DFT results

GeSb2Te4 (space group I-4m2), at 1.5 GPa
functional: r²SCAN
volume per atom: 30.8 Å³ per atom

monoclinic ordered Ta₀.₅Nb₀.₅P (space group Cm, monoclinic), external pressure of 12 GPa
functional: GGA-PBE
volume per atom: 15.1 Å³ per atom